Simulation summary

β-Si3N4(10-10) with 4.5 NH2 and 4.5 NH per nm², etch step (*N)Si(OH)3 + H2O(g) + H2O(g) → *NH + H2O(g) + Si(OH)4(g) (H2O breaking the last Si-N back bond, with a second H2O as the proton's relay; once the site has reacted with 2 H2O; the site also has a dative bond to *NH2), 1.32 nm² cell by transition-state theory on HSE06-D3(BJ)//r2SCAN+rVV10 with a CCSD(T) cluster correction (remark: r2SCAN+rVV10 missed its lab check on barriers; a barrierless path may exist; a higher saddle may lie on the way; a lower path may exist) → log10 of the rate constant of crossing the barrier in s⁻¹ (from the adsorbed state, 25 °C) -9.5, log10 of the rate constant of crossing the barrier in s⁻¹ (from the adsorbed state, 250 °C) -0.1, log10 of the rate constant of crossing the barrier in s⁻¹ (from the adsorbed state, 600 °C) 4.8
low-cristobalite SiO2(101) carrying 4.9 single (Q³) SiOH groups per 100 Å², reaction O-WF5* + glycol → O-WF4(OCH2CH2OH)* + HF (co-reactant's ligand exchange; following O-H* + WF6 → O-WF5* + HF; the grafted W is bonded to one O of the surface), simulation box cross-sectional area: 1.63 nm2 by transition-state theory on RPBE//r2SCAN+rVV10 (remark: r2SCAN+rVV10 missed its lab check on barriers) → log10 of the rate constant of crossing the barrier in s⁻¹ (from the adsorbed state, 400 °C) -0.3
a-Si2N2O with coverages of 1.7 nm⁻² for NH2, 3.4 nm⁻² for OH and 3.4 nm⁻² for NH, etch step (*NH)(*O)SiF2 + HF(g) → (*O)SiF3···*NH2 (HF adding across the Si-N back bond; once the site has reacted with 1 HF), Si–F = 1.58/1.60 Å, Si–O = 1.62 Å and Si–N = 1.68 Å at the reacting Si before the step, 1.18 nm² supercell by transition-state theory on HSE06-D3(BJ)//r2SCAN+rVV10 (remark: r2SCAN+rVV10 missed its lab check on barriers; a higher saddle may lie on the way; its edge-sharing tetrahedra may be unusually reactive; one patch of a glass that a learned potential made; one site of one small amorphous model; the surface is metastable, as it has a lower form) → log10 of the rate constant of crossing the barrier in s⁻¹ (from the adsorbed state, 25 °C) -12.3, log10 of the rate constant of crossing the barrier in s⁻¹ (from the adsorbed state, 250 °C) -1.8, log10 of the rate constant of crossing the barrier in s⁻¹ (from the adsorbed state, 600 °C) 3.8
(100) facet of HfF4, ligand transfer F* + AlH(CH3)2 → H* + AlF(CH3)2, which hands H to a top Hf atom (originally bonded to 6 F), periodic surface cell, 1.52 nm² in area by transition-state theory on RPBE//r2SCAN+rVV10 (remark: r2SCAN+rVV10 missed its lab check on barriers; a higher saddle may lie on the way; a lower path may exist; the products lie above the transition state) → log10 of the rate constant of crossing the barrier in s⁻¹ (from the adsorbed state, 150 °C) 6.5, log10 of the rate constant of crossing the barrier in s⁻¹ (from the adsorbed state, 250 °C) 7.6, log10 of the rate constant of crossing the barrier in s⁻¹ (from the adsorbed state, 350 °C) 8.4
InSb(110) surface without adsorbates, reaction GaCl3(g) → GaCl2* + Cl* (dissociative adsorption; GaCl2 goes to the Sb atom and Cl to the In atom) at two bonded surface atoms (bare In and bare Sb), slab model with a 1.80 nm² lateral cell by transition-state theory on RPBE//r2SCAN+rVV10 (remark: r2SCAN+rVV10 missed its lab check on barriers) → log10 of the rate constant of crossing the barrier in s⁻¹ (from the adsorbed state, 300 °C) 7.0, log10 of the rate constant of crossing the barrier in s⁻¹ (from the adsorbed state, 400 °C) 7.9, log10 of the rate constant of crossing the barrier in s⁻¹ (from the adsorbed state, 500 °C) 8.5
clean Ta(110), reaction F* + SiF3* → SiF4 (ligand's removal by a reducing agent's fragment; following SiF4 → SiF3* + F*; the grafted Si is bonded to three Ta of the surface), slab model with a 1.23 nm² lateral cell by transition-state theory on RPBE//r2SCAN+rVV10 (remark: not checked against measurements; its electronic state is in doubt; the products lie above the transition state) → log10 of the rate constant of crossing the barrier in s⁻¹ (100 °C) 1.0, log10 of the rate constant of crossing the barrier in s⁻¹ (200 °C) 3.6, log10 of the rate constant of crossing the barrier in s⁻¹ (300 °C) 5.3, log10 of the rate constant of crossing the barrier in s⁻¹ (400 °C) 6.5
hydroxylated α-Al2O3(0001) surface with 15.3 nm⁻² of bridging OH, reaction O-Al(OMe)2* + H2O → O-Al(OH)(OMe)* + MeOH (co-reactant's ligand exchange; following O-H* + Al(OMe)3 → O-Al(OMe)2* + MeOH; the grafted Al is bonded to one O and two OH of the surface), simulation box cross-sectional area: 1.37 nm2 by transition-state theory on HSE06-D3(BJ)//r2SCAN+rVV10 (remark: r2SCAN+rVV10 missed its lab check on barriers; the products lie above the transition state) → log10 of the rate constant of crossing the barrier in s⁻¹ (from the adsorbed state, 300 °C) 10.1, log10 of the rate constant of crossing the barrier in s⁻¹ (from the adsorbed state, 400 °C) 10.6
OH-terminated β-Ga2O3(010) with 5.8 terminal OH/nm² plus 5.8 bridging OH/nm², reaction OH* + EtOH → OEt* + H2O (surface group's replacement), slab model with a 1.37 nm² lateral cell by transition-state theory on ωB97M-V//r2SCAN+rVV10 (remark: not checked against measurements; the barrier may be largely the molecule's release from another site; the products lie above the transition state) → log10 of the rate constant of crossing the barrier in s⁻¹ (from the adsorbed state, 400 °C) 7.4
hydroxylated wurtzite ZnO(10-10), with 3.0 terminal OH, 3.0 bridging OH and 3.0 H2O per nm², reaction O-H* + AlMe2(OiPr) → O-AlMe(OiPr)* + CH4 (first ligand exchange), 1.34 nm² cell by transition-state theory on HSE06-D3(BJ)//r2SCAN+rVV10 (remark: r2SCAN+rVV10 missed its lab check on barriers) → log10 of the rate constant of crossing the barrier in s⁻¹ (from the adsorbed state, 100 °C) 1.7, log10 of the rate constant of crossing the barrier in s⁻¹ (from the adsorbed state, 200 °C) 4.0, log10 of the rate constant of crossing the barrier in s⁻¹ (from the adsorbed state, 300 °C) 5.5, log10 of the rate constant of crossing the barrier in s⁻¹ (from the adsorbed state, 400 °C) 6.6
otherwise H-covered Si(001)-2×1, reaction SiHCl3(g) → SiHCl2* + Cl* (dissociative adsorption; SiHCl2 goes to the P atom and Cl to the Si atom) at the two atoms of one dimer (bare Si and bare P), 2.36 nm² cell by transition-state theory on HSE06-D3(BJ)//r2SCAN+rVV10 (remark: r2SCAN+rVV10 missed its lab check on barriers) → log10 of the rate constant of crossing the barrier in s⁻¹ (from the adsorbed state, 800 °C) 9.0, log10 of the rate constant of crossing the barrier in s⁻¹ (from the adsorbed state, 1000 °C) 9.4
clean Al(111), reaction F* + H* → HF (ligand's removal by adsorbed hydrogen; following HF → F* + H*), slab model with a 1.10 nm² lateral cell by transition-state theory on RPBE//r2SCAN+rVV10 (remark: not checked against measurements) → log10 of the rate constant of crossing the barrier in s⁻¹ (100 °C) -3.2, log10 of the rate constant of crossing the barrier in s⁻¹ (200 °C) 0.2, log10 of the rate constant of crossing the barrier in s⁻¹ (300 °C) 2.5, log10 of the rate constant of crossing the barrier in s⁻¹ (400 °C) 4.0
otherwise uncovered (110) surface of AlSb, reaction H* + H* → H2(g) (recombinative desorption) at two top atoms that face each other across a trough (Al-H and Sb-H), slab model with a 1.61 nm² lateral cell by transition-state theory on HSE06-D3(BJ)//r2SCAN+rVV10 (remark: r2SCAN+rVV10 missed its lab check on barriers) → log10 of the rate constant of crossing the barrier in s⁻¹ (400 °C) 8.0, log10 of the rate constant of crossing the barrier in s⁻¹ (550 °C) 8.9, log10 of the rate constant of crossing the barrier in s⁻¹ (700 °C) 9.5